amorphous In-Ga oxide (In:Ga = 1:2), O atom (of those within 4 Å) whose 1s level changes most at an O vacancy (charge 0); LAK on r2SCAN geometries (remark: such values missed their lab check; a learned potential made the glass; some sites include a lasting rearrangement of the glass); unsigned ¹⁷O QCC (C_Q), avg. of 9 sites 4.42 MHz; minimum magnitude of the ¹⁷O quadrupolar coupling constant C_Q over 9 sites 2.51 MHz; ¹⁷O NMR quadrupolar coupling magnitude abs(C_Q), highest of 9 sites 5.63 MHz; ¹⁷O C_Q magnitude std. dev. (1σ, 9 sites) 1.03 MHz; mean absolute ¹⁷O NQCC (C_Q) for the 3 sites with a first coordination shell of 2 In and 1 Ga 4.49 MHz; mean absolute ¹⁷O NQCC (C_Q) for the 3 sites with a first coordination shell of 1 In and 2 Ga 4.22 MHz
amorphous InZnO_x (In/Zn = 2/1), O atom (of those within 4 Å) whose 1s level changes most at an O vacancy (charge 0); r2SCAN (remark: such values missed their lab check; a learned potential made the glass; some sites may ionize in a larger cell); unsigned ¹⁷O QCC (C_Q), avg. of 5 sites 3.70 MHz; minimum magnitude of the ¹⁷O quadrupolar coupling constant C_Q over 5 sites 1.51 MHz; ¹⁷O NMR quadrupolar coupling magnitude abs(C_Q), highest of 5 sites 5.68 MHz; ¹⁷O C_Q magnitude std. dev. (1σ, 5 sites) 1.78 MHz